First-principles data

Within r2SCAN+rVV10, the ligand transfer F* + HCOOH → HCOO* + HF, which hands HCOO to a top Zr atom (originally bonded to 5 F and 3 O) on fluorinated ($\bar{1}$11) surface of monoclinic ZrO$_{2}$ with 18.0 F atoms per nm² (simulation cell with a 1.33 nm² cross-section parallel to the surface) (remark: the starting site has a lower form; the surface is metastable, as it has a lower form) is found to have a net Bader charge on the reacting Zr atom at the saddle point of 2.80 e, a net Bader charge on the reacting F atom at the saddle point of -0.72 e, a net Bader charge on the reacting H atom at the saddle point of 0.71 e and a net Bader charge on the reacting O atom at the saddle point of -1.27 e.